Q: What does DFT-r2SCAN give for CsCl-type RuSi(110) with one adsorbed H atom per cell (96 Å² surface cell)?
A: The mean Ru–H bond distance across the interface between added atoms and substrate is 1.62 Å.